1. BiSbO2Se [Cmmm, No. 65], -1.5% biaxial strain in the (001) plane: MS1 energy difference ΔE with respect to the unstrained lattice 5.110 meV atom⁻¹, average in-plane stress (tensile positive) -2.747 GPa
2. Pt3SSe5 [P31m, No. 157], +1% uniaxial strain along [11-20]: vdW-DF3-opt1 energy difference ΔE with respect to the unstrained lattice 0.661 meV atom⁻¹, uniaxial tensile stress (negative in compression) 1.234 GPa
3. Ge5Si4C [Imm2, No. 44], -1.5% biaxial strain in the (001) plane: r2SCAN mean atomic volume 19 A^3/atom
4. CdZnGeSe4 [I-4, No. 82]: LDA harmonic average of the effective mass of holes over crystal directions 0.216 m_e
5. AtBr2F [Cmc2_1, No. 36]: HSE06+D3 (remark: doubtful: it relaxed to a cell whose proportions differ from the given one's by over 8%) electron band mass 1.14 m_e
6. RhCo6 [C2/m], +1.5% biaxial strain in the (001) plane: r2SCAN lattice parameter along the a axis 11.05 Å, cell parameter along the b axis 2.595 Å, lattice parameter c 6.141 Å, density ρ 9.284 g/cm3, mean nearest-neighbour distance 2.467 Å, shortest Co–neighbor distance in the first coordination shell 2.448 Å
7. NaLi2Ba3SbBi2 [Imm2, No. 44]: r2SCANh theoretical energy gap 1.4 eV
8. BaSrAu3Ge4As [Pmm2, No. 25]: r2SCAN theoretical energy gap 0.0 eV
9. PoSe3 [Im-3m], +2.25% biaxial strain in the (001) plane, other dimensions held: PBEsol density of states N(E) averaged over approximately EF ± 0.2 eV 0.599 states/eV per atom, ⟨vF⟩ 12.05 10⁵ m/s, average in-plane stress (tensile positive) 3.400 GPa
10. W2MnRu3 [P4/mmm]: WC (remark: not the ground state; doubtful) net spin moment 0.1 μB per atom
11. Lu3Si5N9O [Pbcm, No. 57]: r2SCAN harmonic average of the effective mass of holes over crystal directions 0.961 m_e
12. TiRu6Al [Pmm2]: vdW-DF-C09 mean atomic volume 14 A^3/atom
13. Hf4AuGeC2 [P-6m2, No. 187], +3% biaxial strain in the (0001) plane: rev-vdW-DF2 density of states N(E) averaged over approximately EF ± 0.2 eV 0.476 states/eV per atom
14. Au5Cu3 [P4/mmm, No. 123]: r2SCAN bulk modulus B 154 GPa
15. TaCoIr [Cmcm, No. 63], on the lattice of TaCoNi: vdW-DF theoretical energy gap 0.0 eV
16. MnCoAl [I4mm, No. 107]: PBEsol bulk modulus B 157 GPa
17. PbSnMgTe3 [C2]: M11 median optical transition energy E_med 7.119 eV
18. C12H10P2Te2 [P1, No. 1], at 6 GPa: rVV10 longest center-to-vertex distance in the Te coordination polyhedron 2.134 Å, ΔV/V0 -20.72 %
19. Ru4NiPt3Al8 [I4/mmm, No. 139]: PBEsol formation energy -0.9 eV/atom
20. Cs2InF5 [P4/mmm, No. 123], +0.75% biaxial strain in the (001) plane: SevenNet-0 (machine-learned potential) mean atomic volume 25 A^3/atom
21. MnPt2Al [Cmmm, No. 65], +3% biaxial strain in the (010) plane: PBEsol (remark: not the ground state) longest center-to-vertex distance in the Pt coordination polyhedron 2.928 Å, ε⊥ (normal to the (010) plane) -3.756 %
22. Mg2AgGaTe3Se [Cm]: evGW@r2SCAN theoretical Eg^dir 2.783 eV
23. C8H18N4O6 [P2_1/c, No. 14], at 1 GPa: HSE06+D3(BJ) electron band mass 4.19 m_e
24. Sr4PdAu3 [Pmm2, No. 25]: PBEsol density of states N(E) averaged over approximately EF ± 0.2 eV 0.478 states/eV per atom